First-principles data

ordered Cs$_{0.5}$Na$_{2.5}$P in P3m1 by r²SCAN => net spin moment 0.00 μB per atom
Ni2AlSi in P21 by r²SCAN => D$_{calc}$ 6.25 g/cm3, ΔE vs. competing phases 4 meV atom⁻¹, cohesion energy 4.96 eV/atom, D(E$_{F}$) 0.36 per eV per atom
TaNiOs$_{2}$ in C2/m by r²SCAN => D$_{calc}$ 18.40 g/cm3, cohesion energy 7.45 eV/atom, D(E$_{F}$) 0.61 per eV per atom
PtSnBr$_{6}$ in R3 by HSE => theoretical smallest direct band-gap energy E$_{g}$,dir 1.66 eV
Ag$_{2}$MnSnSe$_{4}$ in Pmn2$_{1}$ by r2SCAN+rVV10 => volume per atom 26.5 Å³/atom
Ba2SeCl3 in I4/mmm by r²SCAN => heat of formation -2.54 eV/atom
ordered Sn$_{0.5}$Ge$_{0.5}$Se in Pmn2$_{1}$ by HSE => theoretical smallest direct band-gap energy E$_{g}$,dir 1.40 eV
Cs3AgI4 in I-43m by HSEsol => volume per atom 45.1 Å³/atom
BaAu$_{2}$Pb$_{2}$ in P4/nmm, spin polarisation off by r²SCAN => heat of formation -0.53 eV/atom
MnFeF$_{5}$ in C222$_{1}$, transition: Néel by r2SCAN+U fit to orders => Weiss temperature θ from a fit to spin-configuration energies -372 K, spin-wave bandwidth (total-energy mapping method) 39 meV, magnon velocity from energy mapping 11.6 km/s
TbAuCd in P-62m by GGA-PBE => volume per atom 23.1 Å³/atom
NbSe$_{2}$Cl$_{2}$ in C2/m, gap: HSE06, wavelength: 589, thickness: 500 by r2SCAN+rVV10 with independent particles and HSE06's gap => electronic contribution to the relative permittivity at the independent-particle level 6.77
cesium strontium bromide (CsSrBr$_{3}$) in Pnma by GGA-PBE => heat of formation -2.04 eV/atom
LaOs$_{2}$Be$_{2}$C in P4/mmm by r²SCAN => net spin moment 0.00 μB per atom
MnC3S in C2/m, #12 by r²SCAN => site magnetic moment (max.) 4.17 Bohr magnetons, magnetic polarization J 0.00 T, Fermi-level spin polarization magnitude 0.0 %, energy advantage of parallel spin alignment over the best alternative arrangement -185 meV per magnetic atom
LuW in Pm-3m by r²SCAN => site magnetic moment (max.) 1.73 Bohr magnetons, magnetic polarization J 0.00 T, Fermi-level spin polarization magnitude 0.0 %, energy advantage of parallel spin alignment over the best alternative arrangement -118 meV per magnetic atom